Calculated properties

| crystal | symmetry | case | method | remark | result |
|---|---|---|---|---|---|
| amorphous InGaZnO_x (In/Ga/Zn molar ratio 3/1/1) | - | O atom (neighbours Zn at 1.84 Å (which has 4 O), In at 2.01 Å (5 O), In at 2.06 Å (5 O); 2.86 Å from the defect) at an O vacancy holding one H (charge +1; as H on metal; the missing O was bonded to 2 In, 1 Ga and 1 Zn; nearest metals Ga at 1.8 Å, Zn at 2.3 Å, In at 2.6 Å, In at 2.9 Å and In at 3.1 Å) | HSE06 ΔSCF on r2SCAN geometries | not checked against measurements; a learned potential made the glass; without the cell's charged background, about 0.2 eV higher per unit of positive charge | EB(O 1s) − ⟨EB(O 1s, defect-free film)⟩ -0.12 eV |
| hydroxylated monoclinic HfO2(-111), with 2.3 terminal OH and 2.3 bridging OH per nm² | - | O atom (in C8H18HfO2; bonded to C and Hf) of the adsorbed product of the step O-H* + O-Hf(OtBu)3* → (O)2Hf(OtBu)2* + tBuOH (earlier: Hf(OtBu)4 binds at O-H and loses OtBu as tBuOH), coverage 0.76 per nm² | r2SCAN ΔSCF on r2SCAN+rVV10 geometries | not checked against measurements; the product may have lower forms | core-level O 1s binding-energy shift (relative to O bonded to C and Hf in gaseous Hf(OtBu)4) -0.17 eV; initial-state part of the O 1s shift (relative to O bonded to C and Hf in gaseous Hf(OtBu)4) 0.74 eV; final-state (screening) part of the O 1s shift (relative to O bonded to C and Hf in gaseous Hf(OtBu)4) -0.91 eV |
| amorphous Ga-Zn oxide (Ga:Zn = 1:1) | - | O atom (of a hydroxyl; neighbours Zn at 1.92 Å (which has 3 O), Zn at 1.96 Å (4 O), Zn at 2.38 Å (6 O); H at 0.977 Å; 0.98 Å from the defect) at interstitial H (charge -1; as a hydroxyl; nearest metals Zn at 2.4 Å, Zn at 2.5 Å, Ga at 2.6 Å, Ga at 2.7 Å and Zn at 2.7 Å) | HSE06 ΔSCF on r2SCAN geometries | a learned potential made the glass; metals trap two of the electrons; includes a lasting rearrangement of the glass; without the cell's charged background, about 0.2 eV higher per unit of positive charge | EB(O 1s) − ⟨EB(O 1s, defect-free film)⟩ 0.09 eV |
| amorphous HfO2 on amorphous InGaZn4O7 | - | O atom (bonded to 1 Ga at 1.88 Å, 2 Zn at 1.97 to 2.02 Å and 1 Hf at 2.30 Å; 2.6 Å from the defect's centre; 0.8 Å into the amorphous InGaZn4O7 from the interface) at an O vacancy with added F (charge +1; 1.8 Å into the amorphous HfO2 from the interface) in a stack | r2SCAN ΔSCF on HSE06 geometries | atoms' shifts narrowly missed their lab check; one small model of the interface | O 1s core-electron binding energy shift (ΔCEBE), zeroed at the interior average of the amorphous InGaZn4O7 film without the defect 0.61 eV |
| bilayer of a-Al2O3 on top of a-SiO2 | - | O atom (bonded to 3 Al at 1.78 to 1.89 Å; 3.0 Å from the defect's centre; 3.1 Å into the amorphous Al2O3 from the interface) at an O vacancy with added 2 H (charge 0; 1.3 Å into the amorphous Al2O3 from the interface) in a stack | r2SCAN ΔSCF on HSE06 geometries | atoms' shifts narrowly missed their lab check; one small model of the interface | O 1s core-electron binding energy shift (ΔCEBE), zeroed at the interior average of the amorphous Al2O3 film without the defect -0.40 eV |
| Ge(100)-(2×1) with one OH and one H coadsorbed on each dimer in a non-alternating arrangement along the row | - | O atom (in HO4Ru; bonded to Ru, and to 2 Ge of the surface) of reacted RuO4 (turned into HO4Ru (with H from the slab, on Ge)), coverage 0.78 × 10¹⁴ cm⁻² | r2SCAN ΔSCF on r2SCAN+rVV10 geometries | not checked against measurements; other products may be lower | ΔBE(O 1s) vs. O bonded to Ru in RuO4(g) -3.82 eV; initial-state term of ΔEB(O 1s) relative to O attached to Ru in RuO4 gas -1.88 eV; core-hole screening part of the O 1s CLS relative to O bonded to Ru in an isolated RuO4 molecule -1.94 eV |
| bilayer of a-HfO2 on top of a-Al2O3 | - | O atom (bonded to 1 Al at 1.70 Å and 1 Hf at 1.90 Å with an angle of 148°; 5.2 Å from the defect's centre; 0.6 Å into the amorphous Al2O3 from the interface) at interstitial H (charge -1; 0.1 Å into the amorphous HfO2 from the interface) in a stack | PBEsol ΔSCF on HSE06 geometries | atoms' shifts narrowly missed their lab check; one small model of the interface; includes a wider rearrangement of the stack | O 1s core-electron binding energy shift (ΔCEBE), zeroed at the interior average of the amorphous Al2O3 film without the defect -0.74 eV; initial-state O 1s CLS vs. the mean line of the defect-free a-Al2O3 interior -0.34 eV; core-hole relaxation contribution to the O 1s chemical shift vs. the defect-free a-Al2O3 interior average -0.40 eV |
| amorphous InGaZnO_x (In/Ga/Zn molar ratio 2/1/1) | - | random atom, defects: none | LAK ΔSCF on r2SCAN geometries | not checked against measurements; a learned potential made the glass | O 1s core-level shift (CLS) averaged over the 5 sites with 1 In, 1 Ga and 1 Zn as bonded neighbours, referenced to the mean O binding energy in the defect-free film -0.08 eV; mean Zn 2p binding energy of 16 sites minus that of all Zn atoms in the defect-free film -0.16 eV; Zn 2p core-level binding energy shift relative to the Zn average in the defect-free film (minimum over 16 sites) -0.56 eV; Zn 2p chemical shift with respect to the average Zn 2p binding energy in the defect-free film, highest of 16 sites 0.45 eV; 1σ width of the Zn 2p core-level shift (CLS) distribution for 16 sites 0.29 eV |
| monoclinic ZrO2 | P2_1/c | lanthanum on the zirconium site adjacent to germanium on the zirconium site, charge -1, atom: O with 1 Ge at 1.83 Å, 1 Zr at 2.14 Å and 1 La at 2.34 Å, 1.8 Å from the defect | HSE06 ΔSCF on r2SCAN geometries | such values missed their lab check | O 1s core-level shift relative to the same site in the perfect crystal -0.22 eV; O 1s core-level shift with respect to the site-averaged pristine bulk value -0.47 eV |
| β-Ga2O3 | C2/m | vacant gallium site adjacent to zirconium on the gallium site, charge -2, on the Ga site with 4 O at 1.84 to 1.87 Å, atom: O with 2 Ga at 1.96 Å and 1 Zr at 2.05 Å, 2.0 Å from the defect | HSE06 ΔSCF on r2SCAN geometries | such values missed their lab check | O 1s core-level shift relative to the same site in the perfect crystal -1.20 eV; O 1s core-level shift with respect to the site-averaged pristine bulk value -1.43 eV |
| bilayer of a-Al2O3 on top of a-InGaZnO4 | - | O atom (bonded to 1 S at 1.54 Å, 1 Al at 1.87 Å and 1 In at 2.43 Å; bonded to the added S; at the interface) at an O vacancy with added S (charge +6; 0.9 Å into the amorphous InGaZnO4 from the interface) in a stack | r2SCAN ΔSCF on HSE06 geometries | atoms' shifts narrowly missed their lab check; one small model of the interface; includes a wider rearrangement of the stack; an unsure alignment; atoms move off their sites | O 1s chemical shift relative to the same atom in the absence of the defect 4.13 eV |
| non-crystalline SiO2 carrying 4.1 OH per nm² of surface | - | O atom (in CH5OSi; bonded to H and Si; accepting an H bond from O) of the adsorbed product of the step O-SiHMe(OEt)* + H2O → O-SiHMe(OH)* + EtOH (earlier: SiHMe(OEt)2 binds at O-H and loses OEt as EtOH), coverage 0.69 × 10¹⁴ cm⁻² | r2SCAN ΔSCF on r2SCAN+rVV10 geometries | not checked against measurements; one small patch, and a learned potential made the glass; the surface is metastable, as it has a lower form; the product may have lower forms | ΔBE(O 1s) vs. gas-phase H2O (reference O bonded to 2 H) -1.16 eV; initial-state component of the O 1s binding energy shift with respect to O coordinated by 2 H atoms in gaseous H2O 0.99 eV; O 1s final-state shift (screening part only) vs. O bonded to 2 H in H2O(g) -2.15 eV |
| hexagonal La2O3 | P-3m1 | hydrogen interstitial adjacent to germanium on the lanthanum site, charge +2, atom: O with 1 H at 0.98 Å, 5 La at 2.55 to 2.86 Å and 1 O at 2.80 Å, 1.0 Å from the defect | PBEsol ΔSCF on r2SCAN geometries | such values missed their lab check | O 1s core-level shift relative to the same site in the perfect crystal 2.38 eV; O 1s core-level shift with respect to the site-averaged pristine bulk value 2.12 eV |
| m-HfO2(010) clad between W(110) electrode layers | - | O atom (bonded to 1 Si at 1.86 Å and 3 W at 2.09 to 2.31 Å; bonded to the added Si; 1.4 Å outside the electrode's outer plane) at Si on Hf's site (2.8 Å into the monoclinic HfO2(010) from the electrode's outer plane) in a stack | r2SCAN ΔSCF | atoms' shifts narrowly missed their lab check; one small model of the interface; includes a wider rearrangement of the stack; atoms move off their sites | O 1s chemical shift relative to the same atom in the absence of the defect 0.42 eV |
| bilayer of a-Al2O3 on top of a-In3GaZn2O8 | - | O atom (bonded to 1 N at 1.54 Å and 2 Al at 1.79 to 1.80 Å; bonded to the added N; 4.3 Å into the amorphous Al2O3 from the interface) at an O vacancy with added N (charge +1; 5.2 Å into the amorphous Al2O3 from the interface) in a stack | HSE06 ΔSCF | atoms' shifts narrowly missed their lab check; one small model of the interface; includes a wider rearrangement of the stack | O 1s core-electron binding energy shift (ΔCEBE), zeroed at the interior average of the amorphous Al2O3 film without the defect 1.35 eV |
| amorphous InGaZnO_x (In/Ga/Zn molar ratio 1/4/1) | - | O atom (of those within 4 Å) whose 1s level changes most at interstitial H (charge -1) | HSE06 ΔSCF on r2SCAN geometries | not checked against measurements; a learned potential made the glass; without the cell's charged background, about 0.2 eV higher per unit of positive charge; some sites include a lasting rearrangement of the glass; most sites probably have a lower form | O 1s core-level binding energy shift relative to the O average in the defect-free film, averaged over the 4 sites bonded to 1 In and 2 Ga -0.53 eV; O 1s core-level shift (CLS) averaged over the 4 sites with 1 In, 2 Ga and 1 Zn as bonded neighbours, referenced to the mean O binding energy in the defect-free film -0.22 eV |
| amorphous Ta2O5 between TiN(001) electrodes with 5.2 more O per nm² | - | O atom (bonded to 2 Ta at 1.88 to 1.97 Å with an angle of 138°; 2.5 Å from the defect's centre; 4.1 Å into the amorphous Ta2O5 from the electrode's outer plane) at interstitial O (1.8 Å into the amorphous Ta2O5 from the electrode's outer plane) in a stack | r2SCAN ΔSCF | atoms' shifts narrowly missed their lab check; one small model of the interface; includes a wider rearrangement of the stack | O 1s chemical shift relative to the same atom in the absence of the defect -0.54 eV |